Task: estimate the transition-state theory on r2SCAN+rVV10 result for Ni_1 on Nb(110) (remark: this method missed its lab check on barriers).
Answer: hopping rate per path in the easiest direction at 25 °C 330000 s⁻¹, hopping rate per path in the easiest direction at 100 °C 7.4e+06 s⁻¹, hopping rate per path in the easiest direction at 250 °C 2.5e+08 s⁻¹ and hopping rate per path in the easiest direction at 400 °C 1.8e+09 s⁻¹

Q: What does transition-state theory on RPBE give for a single Co adatom on 1 ML pseudomorphic Ru/Mo(110) (remark: not checked against measurements; the adatom is partly embedded, or the surface buckles under it; probably depends on the cell's size; the added element's arrangement is assumed; the prefactor is assumed, and may be tenfold off)?
A: The hopping rate per path in the easiest direction at 25 °C is 200000 s⁻¹, the hopping rate per path in the easiest direction at 100 °C is 8.1e+06 s⁻¹, the hopping rate per path in the easiest direction at 250 °C is 5.9e+08 s⁻¹ and the hopping rate per path in the easiest direction at 400 °C is 6.8e+09 s⁻¹.

Task: estimate the transition-state theory on r2SCAN+rVV10 result for a single W adatom on two layers of pseudomorphic Mo on Ta(110) (remark: not checked against measurements; the added element's arrangement is assumed).
Answer: hopping rate per path in the easiest direction at 25 °C 0.037 s⁻¹, hopping rate per path in the easiest direction at 100 °C 22 s⁻¹, hopping rate per path in the easiest direction at 250 °C 32000 s⁻¹ and hopping rate per path in the easiest direction at 400 °C 1.8e+06 s⁻¹

Task: estimate the transition-state theory on r2SCAN+rVV10 result for Au adatom on monolayer MoS2, biaxial tensile strain ε = 1.5%, single-adatom limit (remark: this method missed its lab check on barriers; the prefactor is assumed, and may be tenfold off; only a scale, as the barrier is under 3 kT).
Answer: hopping rate per path in the easiest direction at 25 °C 3.9e+11 s⁻¹, hopping rate per path in the easiest direction at 100 °C 8.5e+11 s⁻¹, hopping rate per path in the easiest direction at 250 °C 2.3e+12 s⁻¹ and hopping rate per path in the easiest direction at 400 °C 4.1e+12 s⁻¹

Q: What does transition-state theory on r2SCAN+rVV10 give for a single Os atom adsorbed on the pristine β-Si3N4(0001) surface (remark: this method missed its lab check on barriers; the surface is metastable, as it has a lower form)?
A: The hopping rate per path in the easiest direction at 25 °C is 9.9e-38 s⁻¹, the hopping rate per path in the easiest direction at 100 °C is 9.6e-28 s⁻¹, the hopping rate per path in the easiest direction at 250 °C is 2.3e-16 s⁻¹ and the hopping rate per path in the easiest direction at 400 °C is 4.8e-10 s⁻¹.

Q: What does transition-state theory on rev-vdW-DF2 with r2SCAN+rVV10's prefactor give for an individual Na adatom on the (2×1) reconstruction of Si(100) with all dimer atoms singly Cl-terminated (remark: the same calculation in r2SCAN+rVV10 missed its lab check on barriers)?
A: The hopping rate per path in the easiest direction at 25 °C is 530 s⁻¹, the hopping rate per path in the easiest direction at 100 °C is 43000 s⁻¹, the hopping rate per path in the easiest direction at 250 °C is 6.5e+06 s⁻¹ and the hopping rate per path in the easiest direction at 400 °C is 1e+08 s⁻¹.

Q: What does transition-state theory on rev-vdW-DF2 with r2SCAN+rVV10's prefactor give for Au₁ on hydroxylated α-Al2O3(0001) (15.3 bridging OH nm⁻²) (remark: the same calculation in r2SCAN+rVV10 missed its lab check on barriers)?
A: The hopping rate per path in the easiest direction at 25 °C is 350000 s⁻¹, the hopping rate per path in the easiest direction at 100 °C is 7.8e+06 s⁻¹, the hopping rate per path in the easiest direction at 250 °C is 2.7e+08 s⁻¹ and the hopping rate per path in the easiest direction at 400 °C is 2e+09 s⁻¹.

Q: What does transition-state theory on HSE06//r2SCAN+rVV10 with r2SCAN+rVV10's prefactor give for an isolated Zr atom adsorbed on the basal plane of single-layer 1T-ZrS2 (remark: the same calculation in r2SCAN+rVV10 missed its lab check on barriers; the program warned about an electronic state; may depend on the cell and k-mesh; assumes that the spin changes freely along the path)?
A: The hopping rate per path in the easiest direction at 25 °C is 5.4e-07 s⁻¹, the hopping rate per path in the easiest direction at 100 °C is 0.0033 s⁻¹, the hopping rate per path in the easiest direction at 250 °C is 71 s⁻¹ and the hopping rate per path in the easiest direction at 400 °C is 18000 s⁻¹.

Q: What does transition-state theory on PBEsol give for S_1 on Rh(111) (remark: the same calculation in r2SCAN+rVV10 missed its lab check on barriers)?
A: The hopping rate per path in the easiest direction at 25 °C is 18000 s⁻¹, the hopping rate per path in the easiest direction at 100 °C is 930000 s⁻¹, the hopping rate per path in the easiest direction at 250 °C is 8.3e+07 s⁻¹ and the hopping rate per path in the easiest direction at 400 °C is 1e+09 s⁻¹.

Task: estimate the transition-state theory on RPBE with r2SCAN+rVV10's prefactor result for Cu_1 on Re(0001) (remark: the same calculation in r2SCAN+rVV10 missed its lab check on barriers).
Answer: hopping rate per path in the easiest direction at 25 °C 3.9e+09 s⁻¹, hopping rate per path in the easiest direction at 100 °C 1.4e+10 s⁻¹ and hopping rate per path in the easiest direction at 250 °C 6.1e+10 s⁻¹

Q: What does transition-state theory on rev-vdW-DF2 with r2SCAN+rVV10's prefactor give for an Au adatom on bare NiAl(110) (remark: the same calculation in r2SCAN+rVV10 missed its lab check on barriers)?
A: The hopping rate per path in the easiest direction at 25 °C is 1.7e+07 s⁻¹, the hopping rate per path in the easiest direction at 100 °C is 1.6e+08 s⁻¹, the hopping rate per path in the easiest direction at 250 °C is 2.1e+09 s⁻¹ and the hopping rate per path in the easiest direction at 400 °C is 8.7e+09 s⁻¹.

Task: estimate the transition-state theory on r2SCAN+rVV10 result for Pb_1 on Ir(100) (remark: this method missed its lab check on barriers).
Answer: hopping rate per path in the easiest direction at 25 °C 970 s⁻¹, hopping rate per path in the easiest direction at 100 °C 68000 s⁻¹, hopping rate per path in the easiest direction at 250 °C 8.6e+06 s⁻¹ and hopping rate per path in the easiest direction at 400 °C 1.3e+08 s⁻¹